Q: What does G0W0@r²SCAN, before the exciton give for BaSi2O5 (Pmn21)?
A: The calculated band gap by G0W0, before the exciton is 7.94 eV.

Task: estimate the G0W0@r²SCAN, before the exciton result for Y3Cu3Sb4 (I-43d).
Answer: calculated band gap by G0W0, before the exciton 0.74 eV

Task: estimate the G0W0@r²SCAN, before the exciton result for Na₄HgAs₂ (R3̄m).
Answer: calculated band gap by G0W0, before the exciton 1.71 eV

Task: estimate the G0W0@r²SCAN, before the exciton result for LiClO4·H2O (P1).
Answer: calculated band gap by G0W0, before the exciton 10.09 eV

Task: estimate the G0W0@r²SCAN, before the exciton result for Ba₃CaP₂Cl₂ (Cm).
Answer: calculated band gap by G0W0, before the exciton 2.37 eV

Q: What does G0W0@r²SCAN, before the exciton give for α-lithium metagallate?
A: The calculated band gap by G0W0, before the exciton is 6.87 eV.

Task: estimate the G0W0@r²SCAN, before the exciton result for Na3TaS4 (P-421c).
Answer: calculated band gap by G0W0, before the exciton 3.88 eV

Task: estimate the G0W0@r²SCAN, before the exciton result for H2SiO2 (P41212).
Answer: calculated band gap by G0W0, before the exciton 11.07 eV

Q: What does G0W0@r²SCAN, before the exciton give for dirubidium tungstate (C2/m)?
A: The calculated band gap by G0W0, before the exciton is 7.38 eV.

Q: What does G0W0@r²SCAN, before the exciton give for cesium sodium indium chloride (Fm3̄m)?
A: The calculated band gap by G0W0, before the exciton is 6.17 eV.

Task: estimate the G0W0@r²SCAN, before the exciton result for NaScSi₂O₆ pyroxene.
Answer: calculated band gap by G0W0, before the exciton 8.70 eV

Task: estimate the G0W0@r²SCAN, before the exciton result for zircon-type yttrium vanadate.
Answer: calculated band gap by G0W0, before the exciton 5.16 eV

Q: What does G0W0@r²SCAN, before the exciton give for CsGaHP3O10 (P2/c)?
A: The calculated band gap by G0W0, before the exciton is 8.74 eV.

Q: What does G0W0@r²SCAN, before the exciton give for quartz-type boron orthophosphate (P3₁21)?
A: The calculated band gap by G0W0, before the exciton is 11.04 eV.

Q: What does G0W0@r²SCAN, before the exciton give for β-strontium carbodiimide?
A: The calculated band gap by G0W0, before the exciton is 5.51 eV.

Q: What does G0W0@r²SCAN, before the exciton give for BaAlSiH (P3m1)?
A: The calculated band gap by G0W0, before the exciton is 1.33 eV.